Al2O3 (R-3c, No. 167) (temperature: 300, grain: 20) was studied in Boltzmann equation in PET-MAD, on a structure that the potential relaxed and DFT didn't, where its direction-averaged κL for 20 nm grains at 300 K from the phonon BTE with an MLIP equals 12.01 W m⁻¹ K⁻¹.